Calculated properties

Calculations on the (10-10) surface plane of Hf1 Sn1 Zr1 in P-62m (13.3 Å film) with HSE06 yield a DOS near E_F (about ±0.2 eV) of 0.525 states/eV per atom.